DFT results

alpha-boron oxide (No. 152), O interstitial by DFT (r2SCAN) => binding energy E_b of one inserted O atom -2.36 eV, relaxation volume Ω_rel of an interstitial oxygen atom 19.3 Å³, difference in total cell magnetic moment (with minus without one interstitial O atom) 0.00 μ_B
Ga2 N1 Ta3 (No. 213), O interstitial defect by DFT (PBEsol) => binding energy E_b of one inserted O atom 1.42 eV, relaxation volume Ω_rel of an interstitial oxygen atom 9.6 Å³, difference in total cell magnetic moment (with minus without one interstitial O atom) 0.00 μ_B
Bi1 In3 Te2 (No. 139), O interstitial defect by r²SCAN+rVV10 => binding energy E_b of one inserted O atom 1.49 eV, relaxation volume Ω_rel of an interstitial oxygen atom 10.7 Å³, difference in total cell magnetic moment (with minus without one interstitial O atom) 0.00 μ_B